DFT (PBEsol) run on MoNiCu [No. 187], (11-20) slab, 4.1 Å film finished: DOS near E_F (about ±0.2 eV) = 1.325 states/eV per atom